DFT results

crystal; case; functional; remark; Bader charge of O (ground state) [e]; Bader charge of O (with the core hole, counting its charge) [e]; adsorbate's gain of Bader electrons with the core hole (which overstates the charge transfer)
amorphous InGaZnO4 with 6.9 OH per nm²; "O atom (in ClHInO; bonded to H and In, and to Ga of the surface; donating an H bond to O) of the adsorbed product of the step O-InCl2* + H2O → O-InCl(OH)* + HCl (earlier: InCl3 monomer binds at O-H and loses Cl as HCl), coverage 0.86 per nm²"; r2SCAN on r2SCAN+rVV10 geometries; "one small patch, and a learned potential made the glass; the surface is metastable, as it has a lower form; the product may have lower forms"; -1.29; -0.99; 0.31